{"compound": "(2×1)-reconstructed Si(100) carrying one H on every dimer atom", "system": "etch step (*Si)2Si(OH)2 + HF(g) → (*Si)SiF(OH)2 + *SiH (HF breaking the Si-Si back bond; once the site has reacted with 1 H2O), lateral cell area of 1.18 nm²", "method": "r2SCAN+rVV10", "zero-point energy correction to the activation barrier, relative to the adsorbed state [eV]": -0.13, "zero-point contribution to the energy of the transition state above the separated reactants [eV]": -0.04, "ZPE correction to the adsorption energy before reaction [eV]": 0.09, "zero-point energy correction to the reaction energy, from separated reactants to product [eV]": 0.03}